DFT results

| Crystal | Space group | Theory | Incompressibility [GPa] |
|---|---|---|---|
| TlCd2SbTe4 | R-3m, rhombohedral | r2SCAN+rVV10 | 37 |